DFT results

crystal; symmetry; case; method; result
Y4HfZrN6; C2/m; (001)-plane biaxial strain: -1.2%; DFT (r2SCAN); "longest N–neighbour distance in the first coordination sphere 2.465 Å; perpendicular strain ε_⊥ along the (001) normal 0.644 %"
GaAl3N3As; Pm; +1.6% uniaxial strain along [100]; DFT (r2SCAN); "longest N–neighbour distance in the first coordination sphere 2.140 Å; average transverse strain -0.344 %"
CaN2Cl2; C2/m; +1.6% biaxial strain in the (001) plane; HSE06+D3; "longest N–neighbour distance in the first coordination sphere 1.102 Å; perpendicular strain ε_⊥ along the (001) normal -1.191 %"
LaLu3N2Se2F2; Cm; (010)-plane biaxial strain: -0.5%; DFT (r2SCAN); "longest N–neighbour distance in the first coordination sphere 2.347 Å; perpendicular strain ε_⊥ along the (010) normal 0.272 %"
NSe2O; P-1; -; r2SCAN+D3(BJ); longest N–neighbour distance in the first coordination sphere 1.817 Å